V<sub>2</sub>CSb [P6<sub>3</sub>/mmc, No. 194] / DFT-HSE06 / density of states within about 0.2 eV of the Fermi level 0.593 states/eV per atom
Hf<sub>2</sub>PtNiGe<sub>2</sub> [P-4m2, No. 115] / TASK / mean electron mass 0.65 m_e
Li2TlGaTe4 [I-4], -1% uniaxial strain along [001] / DFT-r2SCAN / computed smallest direct gap 1.371 eV
Ru5Al [P-62m] / r²SCAN+SOC / volume 13.6 Å³/atom
TlCu<sub>3</sub>O<sub>2</sub> [P2, No. 3], at 20 gigapascals / PET-MAD-S 1.6 (machine-learned potential) / volume 11.8 Å³/atom
Pd<sub>2</sub>Ag<sub>3</sub> [C2/m, No. 12] / MACE-MPA-0 (machine-learned potential) / energy of formation -0.06 eV/atom
BaSrLa2I10 [C2] / DFT-PBEsol / mean electronic relative permittivity 5.517 / long-wavelength refractive index (mean over directions) 2.349
Cu<sub>2</sub>SiS<sub>3</sub> [Imm2, No. 44] / WC / volume 17.4 Å³/atom
BaCaCdP<sub>2</sub> [Cmc2<sub>1</sub>, No. 36] / DFT-r2SCAN / energy of formation -1.13 eV/atom
Rh<sub>3</sub>In [Pm-3m, No. 221] / rev-vdW-DF2 / volume 15.2 Å³/atom
Ru<sub>7</sub>Ir [Cmm2, No. 35] / optB88-vdW / density of states within about 0.2 eV of the Fermi level 0.784 states/eV per atom
Li<sub>2</sub>ScTlS<sub>2</sub>Se<sub>2</sub> [P1, No. 1], -1.5% axial strain in the [010] direction / DD-r²SCANH / computed band gap 2.99 eV